When a surface Si atom (bonded to Si and 2 Ge, and to Ru of the adsorbate; 0.4 Å below the adsorbate-free surface's top heavy atom) beside intact adsorbed Ru(EtCp)2 on clean Si0.5Ge0.5(100)-p(2×2) with buckled dimers (coverage 0.82 per nm²) is calculated with r2SCAN ΔSCF on r2SCAN+rVV10 geometries (remark: its lab check passed, but had no case like this; one random arrangement of the alloy; partly dissociated, with a bond stretched by over 18%), the core-level Si 2p3/2 binding energy (from the vacuum level of the adsorbate-free surface, calibrated to one measured line) is 104.15 eV, the core-level Si 2p3/2 binding-energy shift (relative to the substrate's own line) is -0.06 eV, the initial-state part of the Si 2p3/2 shift (relative to the substrate's own line) is 0.13 eV and the final-state (screening) part of the Si 2p3/2 shift (relative to the substrate's own line) is -0.19 eV.